{"formula": "SbAsTe3", "sg": "P3m1", "xc": "r²SCAN, averaged at 300 K", "average hole effective mass [m_0]": 0.25}
{"formula": "CaSmCuCoO6", "sg": "Cm", "xc": "r2SCAN", "remark": "4f moments left out", "total magnetic moment per atom [Bohr magnetons per atom]": 0.00}
{"formula": "BaAgSb", "sg": "P6_3/mmc", "xc": "r2SCAN", "total magnetic moment per atom [Bohr magnetons per atom]": 0.00}
{"formula": "Cu2BeI4", "sg": "I-42m", "xc": "r²SCAN+rVV10", "lowest optical phonon frequency [1/cm]": 54, "frequency of the highest optical mode at the Γ point (LO–TO splitting included) [1/cm]": 443, "Cu vibrational wavenumber (in phase with its own images) [1/cm]": 117}